Computed values

PBEsol gives neutral antisite cobalt on the rhodium sublattice in tetragonal Mn4RhCo3 (#139) (32-atom cell, from the pure elements) a formation energy of 0.17 eV.
PBEsol predicts that neutral antisite zirconium on the copper sublattice in cubic Zr2CuTe4 (#227) (28-atom cell, from the pure elements) has a formation energy of 0.99 eV.
MACE-MPA-0 (machine-learned potential) gives a neutral vacancy on the rhodium sublattice in tetragonal Ir2Rh (#123) (54-atom cell, Ir-rich) a formation energy of 2.10 eV.
PET-OMat-S (machine-learned potential) gives a neutral vacancy on the silver sublattice in tetragonal Ca2NiAgC (#123) (30-atom cell, from the pure elements) a formation energy of 0.45 eV.
optB88-vdW gives a neutral Se-on-Mo antisite (site 1 of 3) in WMo3S4Se4 (Pmm2) (24-atom cell, from the pure elements) (remark: doubtful: it includes the strain energy of another functional's geometry) a formation energy of 6.44 eV.
HSE06 gives a neutral vacancy on the iron sublattice in tetragonal YFePd6 (#123) (32-atom cell, from the pure elements) (remark: doubtful: it includes the strain energy of another functional's geometry) a formation energy of 2.41 eV.
r²SCAN+rVV10 gives neutral antisite lutetium on the lanthanum sublattice (site 2 of 2) in trigonal La2YLu3O9 (#156) (60-atom cell, from the pure elements) (remark: doubtful: a reported test of magnetic order or of stability may not show what is said of it) a formation energy of -0.88 eV.
r2SCAN gives a neutral vacancy on the aluminum sublattice (site 2 of 2) in orthorhombic UNi2Al3 (#65) (36-atom cell, from the pure elements) a formation energy of 2.49 eV.